Computed values

- Cu2BeSnSe4 (I-4), interstitial H: the study of a defect (r²SCAN, against HSE06's band edges) defect formation energy (DFE) with E_F at the center of the band gap, under defect-favoring growth conditions 1.66 eV
- Pb3TiO5 (P21, #4), In substitutional on Ti: the study of a defect (r²SCAN, against HSE06's band edges, with one trapped carrier's self-interaction removed) defect formation energy (DFE) with E_F at the center of the band gap, under defect-favoring growth conditions 0.43 eV
- monoclinic hafnium oxide (P21/c, #14), F at an interstitial site: the study of a defect (r²SCAN, against HSE06's band edges) defect formation energy (DFE) with E_F at the center of the band gap, under defect-favoring growth conditions 1.15 eV, midgap interstitial formation energy E_form relative to the elemental phase -1.63 eV
- tin disulfide (Fd-3m, #227), Y substitutional on Sn: the study of a defect (r²SCAN, against HSE06's band edges) defect formation energy (DFE) with E_F at the center of the band gap, under defect-favoring growth conditions 1.30 eV